DFT results

rutile GeO₂, Ge-site Hg, spin state with total moment 0 μB for defect charge +2 and 1 μB for defect charge +1
functional: HSE
remark: such barriers missed their lab check, and real ones can be far lower
activation barrier for capture of an electron at charge +2, Marcus model: 2.48 eV
hole capture barrier Eb (classical, CCD, initial charge state q = +1): 0.19 eV
ΔEb for h⁺ capture (Marcus), initial charge state +1: 0.19 eV

In₂O₃ (amorphous), O atom (bonded to 4 In; 2.72 Å from the defect) at an O vacancy (charge 0; the missing O was bonded to 4 In; nearest metals In at 1.8 Å, In at 1.9 Å, In at 2.2 Å, In at 2.9 Å and In at 3.5 Å)
functional: r²SCAN
remark: such values missed their lab check; a learned potential made the glass; it may ionize in a larger cell
¹⁷O quadrupole coupling constant (C_Q): 2.85 MHz
η (EFG): 0.68